{"formula": "IrIn", "sg": "#221", "case": "under biaxial strain of +3% in the (001) plane, other dimensions fixed", "xc": "WC", "average DOS within approximately ±0.2 eV of the Fermi level [states/eV per atom]": 0.612, "Fermi-surface average of vF [10⁵ m/s]": 3.365}
{"formula": "W₂Al", "sg": "#136", "case": "under biaxial strain of +1% in the (110) plane, other dimensions fixed", "xc": "EAM (force field)", "elastic strain energy [meV atom⁻¹]": 6.004, "mean in-plane normal stress in the tension-positive convention [GPa]": 5.779}
{"formula": "Mg2CdZnO4", "sg": "Pm", "xc": "DFT-HSE06", "computed energy band gap [eV]": 2.71}
{"formula": "Ba₃SnTi₂O₉", "sg": "#123", "case": "at a pressure of 8 GPa", "xc": "DFT-PBEsol", "computed minimum vertical band gap [eV]": 1.974}
{"formula": "W₂N", "sg": "#136", "xc": "DFT-r2SCAN", "average DOS within approximately ±0.2 eV of the Fermi level [states/eV per atom]": 0.561}
{"formula": "HfSSe", "sg": "P3m1", "xc": "DFT (LDA)", "Voigt–Reuss–Hill shear modulus [GPa]": 30.81, "aggregate Young's modulus Y (VRH) [GPa]": 74.91, "elastic stiffness c11 [GPa]": 142.3, "elastic stiffness c12 [GPa]": 28.53, "elastic stiffness c13 [GPa]": 11.37}
{"formula": "HfSi₇C₈", "sg": "#156", "xc": "PET-MAD-S 1.6 (machine-learned potential)", "volume per atom [Å3/atom]": 11.0}
{"formula": "LiCu₃Al₄O₈", "sg": "#5", "case": "under biaxial strain of -1.5% in the (010) plane, other dimensions fixed", "xc": "DFT-PBEsol", "mean NN distance [angstrom]": 1.793, "minimum first-shell coordination distance d_min of Cu [angstrom]": 1.887, "first-shell Cu bond distance (max.) [angstrom]": 1.913}